{"formula": "Ba₈Pt₇ZrTe₈O₄₈ (101̄0)", "sg": "P312", "xc": "r²SCAN", "remark": "may be polar", "specific surface energy [J m⁻²]": 1.40}